* quartz (silicon dioxide) in P3₂21, Na at an interstitial site, charge 0, spin 1/2, about C1 symmetry, nucleus: Na with 6 O at 2.18 to 2.42 Å, part of the defect, 2.71 Å from the atom with the most spin: PBEsol on HSE06 geometries (remark: this charge is never the stable one) quadrupole coupling eQVzz/h of ²³Na -3.80 MHz, net spin on the atom (in its Voronoi cell) 0.005 electrons